DFT results

r2SCAN+rVV10 run on CsMgBr3 (space group #194) finished: G = 8.2 GPa, Young's modulus = 21.4 GPa, Poisson's coefficient ν = 0.30, density ρ = 4.14 g/cc, bulk modulus −V(∂P/∂V) = 18.2 GPa, universal elastic anisotropy (AU) = 3.2
r2SCAN+rVV10 run on Ag5AlCl8 (space group #119) finished: average electron effective mass = 0.50 mₑ